Simulation summary

AgAu2In in Cmc21
functional: DFT-r2SCAN
DOS within ~0.2 eV of E_F: 0.282 states/eV per atom

Ta2Al3Ti2 in R-3m
functional: AM05
DOS within ~0.2 eV of E_F: 0.895 states/eV per atom

Sr2RhFeSi2 in P-4m2
functional: DFT-HSE06
DOS within ~0.2 eV of E_F: 0.510 states/eV per atom

NbMo2Se2Te4 in P3m1
functional: DFT-PBEsol
DOS within ~0.2 eV of E_F: 0.480 states/eV per atom

V3Ta5 in P4/mmm
functional: MS2
DOS within ~0.2 eV of E_F: 1.623 states/eV per atom

ordered In0.2Ga0.8P0.4Sb0.6 in Imm2
functional: DFT-PBEsol
DOS within ~0.2 eV of E_F: 0.043 states/eV per atom

RuAu3Al4 in P4/mmm
functional: DFT-PBEsol
DOS within ~0.2 eV of E_F: 0.403 states/eV per atom

CdI2-type titanium ditelluride, +1% uniaxial strain parallel to [11-20]
functional: TASK
DOS within ~0.2 eV of E_F: 0.357 states/eV per atom
Fermi-surface average of v_F: 3.890 10⁵ m/s